First-principles data

gas-phase addition MoO2Br2 + SiH3N(CH3)2 → MoO(N(CH3)2)(SiH3O)Br2; transition-state theory with Eckart tunneling on r2SCAN-D4//ωB97X-D3(BJ) (remark: not checked against measurements; may be far slower at low pressure); log10 k$_{HPL}$ at 100 °C (k in cm³/molecule/s): -18.5; log10 k$_{HPL}$ at 200 °C (k in cm³/molecule/s): -18.1; log10 k$_{HPL}$ at 300 °C (k in cm³/molecule/s): -17.8; log10 k$_{HPL}$ at 400 °C (k in cm³/molecule/s): -17.6
bare Ag(111), ordered monolayer of the thiol C12H23F3S (R-SH → RS* + ½ H2, R = 12,12,12-trifluorododecyl), 3.47 molecules per nm², 1 per cell; BEEF-vdW on rev-vdW-DF2 geometries (remark: not checked against measurements); substrate workfunction (WF) before SAM deposition: 4.68 eV
HfO$_{2}$/Ge(001) stack, Ge atom (bonded to 3 Ge at 2.51 to 2.61 Å; 0.0 Å from the defect's centre; 0.2 Å into the Ge from the interface) at a Ge dangling bond (backed by three Ge) (charge -1; 0.2 Å into the Ge from the interface) in a stack; PBEsol ΔSCF on HSE06 geometries (remark: atoms' shifts narrowly missed their lab check; one small model of the interface); ΔE$_{B}$(Ge 2p) relative to the same atom in the defect-free system: -0.77 eV; contribution of initial-state effects to the germanium 2p XPS shift compared with the same atom without the defect: -0.72 eV; Ge 2p ΔBE, final-state part (with defect minus without, same atom): -0.05 eV
alpha-cristobalite SiO$_{2}$ (101) surface, single silanol coverage 4.9 /nm², reaction O-WCl4* + Si2H6 → O-WHCl3* + SiH2(SiH3)Cl (ligand swap with a co-reactant; following O-H* + WCl5 → O-WCl4* + HCl; the grafted W is bonded to one O and one OH of the surface), 1.63 nm² cell; transition-state theory on RPBE//r2SCAN+rVV10 (remark: not checked against measurements; the reference surface relaxed to a lower form); lg(r/s⁻¹) per free surface site, gas → TS, 1 Torr, 100 °C: -9.2; lg(r/s⁻¹) per free surface site, gas → TS, 1 Torr, 200 °C: -6.7; lg(r/s⁻¹) per free surface site, gas → TS, 1 Torr, 300 °C: -5.0; lg(r/s⁻¹) per free surface site, gas → TS, 1 Torr, 400 °C: -3.9
the second transition state in the aqueous cleavage of the Si-N bond of Si(OH)3-NH2 (a cluster model of silicon nitride) by HF, no further explicit waters, etchant at 1 mol/L, associative path; at this point: Si-N breaks; ωB97M-V/SMD//B3LYP-D4; Si-N Wiberg bond order (bond to the leaving group): 0.11; IAO charge on the central Si atom: 1.99 e; partial charge on the leaving nitrogen from intrinsic atomic orbital analysis: -0.85 e
CH$_{3}$C(CH$_{2}$)OH on the Al/Ru-terminated (110) surface of RuAl; rev-vdW-DF2 (remark: this method missed its lab check); chemisorption or physisorption energy (negative if bound): -1.41 eV; formation energy w.r.t. CH$_{4}$(g) + H$_{2}$O(g) + H$_{2}$(g): 1.94 eV
clean m-ZrO$_{2}$($\bar{1}$11), one impact of a neutral 25 eV Ar atom, incident along the normal, aimed at a point 0.1 Å from the highest Zr atom, on a line that passes 1.71 Å from O at the top and 0.10 Å from Zr 0.9 Å below the top, slab at 0 K, depths below the host's highest atom, negative above it; r2SCAN molecular dynamics (remark: one trajectory, not a mean); kinetic energy (KE) of the substrate atoms at a simulation time of 1.2 fs: 0.00 eV; kinetic energy (KE) of the substrate atoms at a simulation time of 7.1 fs: 0.00 eV; kinetic energy (KE) of the substrate atoms at a simulation time of 13 fs: 0.00 eV; kinetic energy (KE) of the substrate atoms at a simulation time of 18.9 fs: 0.03 eV; kinetic energy (KE) of the substrate atoms at a simulation time of 24.9 fs: 0.43 eV; kinetic energy (KE) of the substrate atoms at a simulation time of 30.2 fs: 4.72 eV
baddeleyite-type HfO$_{2}$, Ni at the Hf position, charge -2, 2 unpaired electrons; PBEsol; Ni–O distance (4th nearest O atom): 2.15 Å; spring constant along the line from nickel to the 4th closest oxygen atom: 0.2 eV/Å²; Ni–O distance (5th nearest O atom): 2.27 Å; spring constant along the line from nickel to the 5th closest oxygen atom: -1.4 eV/Å²; Ni–O distance (6th nearest O atom): 2.27 Å; spring constant along the line from nickel to the 6th closest oxygen atom: -0.9 eV/Å²
a-InGaO (In:Ga = 1:2), Ga atom (bonded to 4 O; 3.58 Å from the defect) at interstitial H (charge -1; as H on metal; nearest metals Ga at 1.7 Å, Ga at 1.9 Å, In at 3.3 Å, Ga at 3.4 Å and Ga at 3.4 Å); LAK on r2SCAN geometries (remark: such values missed their lab check; a learned potential made the glass; usually not the lowest form at this charge); quadrupole interaction constant C_Q of the ⁷¹Ga nucleus: 14.1 MHz
diffusion of the interstitial B in bulk fluorite NiSi2; RPBE (remark: not checked against measurements; some host atoms leave their sites in the lowest form); diffusion barrier: 0.18 eV
the reaction Ir(acac)(CO)2* → Ir(CO)2* + acac* on Ir(111) precovered with 3.7 NH per nm², 1.61 nm² cell, acac: acetylacetonate; optB88-vdW//rev-vdW-DF2 (remark: the same calculation in rev-vdW-DF2 missed its lab check on clean surfaces' barriers; the layer has a lower arrangement that the search missed; the barrier may be far too high, as the path may not begin at the reactant's lowest pose; the layer rearranges into a higher form than its reference, and a lower one may exist; the search may have missed a lower arrangement of the layer; DFT didn't follow the whole path); barrier height from the adsorbed reactant to the transition state: 1.58 eV; TS energy vs. gas-phase reactant: -1.09 eV; ΔE$_{a}$,app (covered − clean), with gas-phase reference states: 0.69 eV
interstitial O near the interfaces of the Si(001)/SiO$_{2}$/HfO$_{2}$ stack, 0.9 Å into the amorphous HfO2 from interface 2, the first interface of SiO2 with HfO2, bonded to 1 Hf + 1 O + 1 Si at charge 0, bonded to 1 Hf + 2 Si at charge -2; HSE06 (remark: one site in one model; one charge is only metastable; includes a wider rearrangement of the stack; the defect moves or rebonds away from this site; not converged with the cell's size; its depth differs with its charge; this method missed its lab check); (0/-2) charge transition level above the Si VBM: -1.00 eV; depth of the (0/-2) transition level below the Si conduction band edge: 2.13 eV; (0/-2) charge transition level above the a-SiO$_{2}$ VBM: 2.50 eV; (0/-2) charge transition level below the CBM of amorphous SiO$_{2}$: 4.97 eV; (0/-2) charge transition level above the a-HfO$_{2}$ VBM: 2.19 eV; (0/-2) charge transition level below the CBM of amorphous HfO$_{2}$: 3.36 eV